DFT results

Crystal, System, Method, Remark, Static relative permittivity εr (lowest principal value), Median eigenvalue of the static permittivity tensor εs, Largest principal static dielectric constant
perovskite BaTiO3 with 1 In for Ti and 1 Nb for Ti in 8 formula units, "lowest arrangement found, stress-free, space group Cm, pseudocubic axes a ≤ b ≤ c, single domain at 0 K and fixed strain", DFT-PBEsol, "the same calculation in r2SCAN+rVV10 missed its lab check; the cell is polar, so this may be a frozen ferroelectric's response", 28.4, 64.0, 80.3
"SrTiO₃ in the perovskite structure with 6 Ba and 6 Hf substituting for Sr and Ti, respectively, per 8 f.u.", "one quasi-random cell, stress-free, space group Cm, pseudocubic axes a ≤ b ≤ c, single domain at 0 K and fixed strain", r²SCAN+rVV10 with PBEsol's Born charges and ε∞, "this method missed its lab check; the cell is polar, so this may be a frozen ferroelectric's response; omits the quantum motion that keeps real SrTiO3 non-polar", 34.4, 56.0, 59.5
RP Ba₄Ti₃O₁₀, "(001) film at -2% biaxial strain, space group Fmm2, the ideal Ruddlesden-Popper cell's axes a ≤ b, single domain at 0 K and fixed strain", DFT-PBEsol, "the same calculation in r2SCAN+rVV10 missed its lab check; functionals disagree on whether it's polar; the soft mode is very sensitive to the pseudopotentials; the cell is polar, so this may be a frozen ferroelectric's response", 60.8, 398, 476
"(In, Sb) co-doped anatase TiO₂ (1 In_Ti + 1 Sb_Ti in 16 f.u.)", "lowest arrangement found, stress-free, space group Pm, the ideal anatase cell's axes a ≤ b, single domain at 0 K and fixed strain", DFT (LDA), "the same calculation in r2SCAN+rVV10 missed its lab check; a very soft mode makes the permittivity uncertain along one axis; functionals disagree on whether it's polar; the cell is polar, so this may be a frozen ferroelectric's response", 23.7, 49.6, 131
perovskite BaZrO3 with 1 Al for Zr and 1 interstitial H in 8 formula units, "lowest arrangement found, stress-free, space group P1, pseudocubic axes a ≤ b ≤ c, single domain at 0 K and fixed strain", DFT-PBEsol, "the same calculation in r2SCAN+rVV10 missed its lab check; a very soft mode makes the permittivity uncertain along one axis; functionals disagree on whether it's polar; the cell is polar, so this may be a frozen ferroelectric's response", 45.1, 46.8, 53.6
perovskite LaLuO3, "(110) film at +2% biaxial strain, space group Pnma, pseudocubic axes a ≤ b, single domain at 0 K and fixed strain", DFT-PBEsol, not checked against measurements, 26.6, 29.6, 36.4
rutile TiO2 with 1 Sr for Ti and 2 Ta for Ti in 16 formula units, "lowest arrangement found, stress-free, space group P1, the ideal rutile cell's axes a ≤ b, single domain at 0 K and fixed strain", DFT (LDA), "the same calculation in r2SCAN+rVV10 missed its lab check; the rutile cell can't hold a distortion that may lower it; the cell is polar, so this may be a frozen ferroelectric's response; undoped rutile TiO2 comes out much too soft", 111, 225, 250
PbTiO₃ perovskite, "(111) film at +2% biaxial strain, space group Cm, pseudocubic axes a ≤ b ≤ c, single domain at 0 K and fixed strain", r²SCAN+rVV10 with PBEsol's Born charges and ε∞, "this method missed its lab check; the cell is polar, so this may be a frozen ferroelectric's response", 25.5, 166, 375